r²SCAN+U run on NiO4Zn2 [P4122] finished: density = 6.01 g/cm³